First-principles data

## gas-phase reaction BHF2 → BF2 + H
a collision-limit estimate on ωB97M(2)//PBE0-D3(BJ) with Lindemann falloff results
remark: not checked against measurements
common logarithm of an upper bound to k in s⁻¹ at 300 °C, N2 bath gas at 100 Pa: -28.9

## clean Mo(110) surface, surface Mo atom (bonded to 10 Mo, and to Cl of the adsorbate; level with the adsorbate-free surface's top heavy atom; one of 5 alike) beside reacted TaCl5 (split into Cl3Ta (on Mo) and 2 × Cl (on Mo)), adsorbed at a surface density of 0.89 × 10¹⁴ per cm²
r2SCAN+rVV10 results
remark: other products may be lower
minimum bond distance r_min(Mo–Mo): 2.66 Å
maximum bond distance r_max(Mo–Mo): 3.14 Å
Mo(surface)-Cl(adsorbate) bond distance: 2.53 Å